Computed values

Within HSE06 on r2SCAN geometries, an In atom (bonded to 5 O; 3.55 Å from the defect) at an O vacancy (charge 0; the missing O was bonded to 2 In and 1 Ga; nearest metals In at 1.9 Å, In at 2.1 Å, Ga at 2.2 Å, In at 3.6 Å and In at 3.6 Å) in amorphous In-Ga oxide (In:Ga = 2:1) (remark: such values missed their lab check, which had only other elements; a learned potential made the glass; it may ionize in a larger cell) is found to have a ¹¹⁵In C_Q of 239 MHz.
An In atom (neighbours O at 2.05, 2.12, 2.14, 2.27 and 2.45 Å; H at 1.87 Å; nearest metal Zn at 3.25 Å; 1.87 Å from the defect) at an O vacancy holding two H (charge +2; as one H on metal and a hydroxyl; the missing O was bonded to 4 In; nearest metals In at 1.9 Å, In at 2.0 Å, In at 2.4 Å, In at 2.6 Å and In at 3.3 Å) in amorphous In-Zn oxide (In:Zn = 2:1) was studied in LAK on r2SCAN geometries (remark: such values missed their lab check, which had only other elements; a learned potential made the glass; includes a lasting rearrangement of the glass), where its ¹¹⁵In C_Q equals -219 MHz and its EFG asymmetry parameter η equals 0.41.